Computed values

tetragonal NdPaRu<sub>3</sub>Si<sub>3</sub> (#129), non-spin-polarized by r2SCAN => ρ 8.87 g/cc, DOS at E<sub>F</sub> 0.549 per eV per atom
rhombohedral CaCrF<sub>6</sub> (#148) by r2SCAN+U => ρ 2.99 g/cc, formation energy ΔE<sub>cp</sub> relative to the most competing phases -20 meV atom⁻¹